[MACE-MPA-0 (machine-learned potential)] AsMg2Ni3 (space group No. 166): min. optical phonon freq. at Γ (imag. as negative) = 86.71 cm-1
[r2SCAN meta-GGA] MgCdZn2Te4 (space group Amm2): min. optical phonon freq. at Γ (imag. as negative) = 11.76 cm-1
[DFT-LDA] Pd2P (space group Fm-3m): min. optical phonon freq. at Γ (imag. as negative) = 169.6 cm-1
[rev-vdW-DF2] antifluorite Li2Te (space group No. 225), -1% biaxial strain parallel to (001): min. optical phonon freq. at Γ (imag. as negative) = 253.2 cm-1
[r2SCAN meta-GGA] Cu2Ni (space group No. 12), at the lattice parameters of PtCu2: min. optical phonon freq. at Γ (imag. as negative) = 108.6 cm-1
[MACE-MPA-0 (machine-learned potential)] Ba2Au (space group I4/mmm): min. optical phonon freq. at Γ (imag. as negative) = 44.47 cm-1
[HSE06 hybrid DFT] AgAlF6Tl2 (space group No. 225): min. optical phonon freq. at Γ (imag. as negative) = 30.48 cm-1
[WC] Pd2Zr (space group No. 139): min. optical phonon freq. at Γ (imag. as negative) = 129.0 cm-1